First-principles data

Within HSE06, with r2SCAN's spin-orbit correction, Cd3 S1 Te2 (Cmc2_1) (light: sun, lifetime: 1, gap: HSE06, bands: semilocal) is found to have a calculated bandgap of the PV cell absorber of 1.57 eV.